DFT results

[DFT (PBEsol)] V2 W3 [C2/m, no. 12], +3.6% uniaxial strain along [001], other dimensions held: theoretical band gap = 0.00 eV